Calculated properties

Compound & Symmetry & Functional & Remark & Enthalpy of mixing ΔH_mix from the Amm2 end members Ti2Co3GeSi3 and Hf2Co3GeSi3 [meV/atom] \\
\hline
HfTiCo3GeSi3 & Pm & DFT (LDA) & doubtful: it includes the strain energy of another functional's geometry & -0.642 \\